Simulation summary

With HSE06, we obtain for Li5NBr2 (No. 71) a calculated lowest direct band-gap energy E_dir of 3.441 eV.
With r²SCAN, we obtain for a (001)-oriented surface of ZnO2 (No. 205) (film thickness 4.9 Å) a calculated lowest direct band-gap energy E_dir of 2.867 eV.
Calculations on a (100)-oriented surface of GaTaO4 (No. 12) (film thickness 12.0 Å) with mTASK yield a calculated lowest direct band-gap energy E_dir of 3.532 eV.
Calculations on a (100)-oriented surface of BeCdSe2 (No. 31) (film thickness 11.7 Å) with LDA yield a calculated lowest direct band-gap energy E_dir of 1.877 eV.
Calculations on a film, in (001) orientation, of KMnO4 (thickness ≈ 11 Å, S substituted for the outermost O) with HISS yield a calculated lowest direct band-gap energy E_dir of 1.729 eV.
With HSE06, we obtain for a (100)-oriented surface of CdHg2STe2 (No. 36) (film thickness 13.3 Å) a calculated lowest direct band-gap energy E_dir of 1.520 eV.
With HSE06, we obtain for ordered Mg0.5Cd0.5S0.75Se0.25 (No. 8) a calculated lowest direct band-gap energy E_dir of 2.780 eV.
With HSE06, we obtain for a (11-20)-oriented surface of Lu2O2Se (No. 164) (film thickness 5.6 Å) a calculated lowest direct band-gap energy E_dir of 2.534 eV.
With r²SCAN, we obtain for ZrSn2PtSe8 (No. 5) a calculated lowest direct band-gap energy E_dir of 0.773 eV.
Calculations on a (111)-oriented surface of ordered Mg2Si0.25Sn0.75 (No. 221) (film thickness 3.8 Å) with GW (G0W0 from r²SCAN) yield a calculated lowest direct band-gap energy E_dir of 1.222 eV.
With HISS, we obtain for the (110) surface of PbSn2S2Se (Cmc21) (11.3 Å film) (remark: doubtful: the cell's symmetry or starting geometry may have kept it from a lower structure) a calculated lowest direct band-gap energy E_dir of 2.197 eV.
With HSE03, we obtain for a (110)-oriented surface of ordered Sn0.2Ge0.4Si0.4 (No. 12) (hydrogen-terminated film, 8.0 Å thick) a calculated lowest direct band-gap energy E_dir of 2.106 eV.